[r²SCAN] LiEu2NiN2 [Pmmm]: G = 44 GPa, elastic modulus (E) = 113 GPa
[r²SCAN] Eu₂PI [R-3m]: G = 23.3 GPa, elastic modulus (E) = 56 GPa
[r²SCAN] CaWMoO₇ [P1]: G = 43 GPa, elastic modulus (E) = 106 GPa
[r2SCAN+rVV10] RbLiSb2O6 [R-3]: G = 45 GPa, elastic modulus (E) = 114 GPa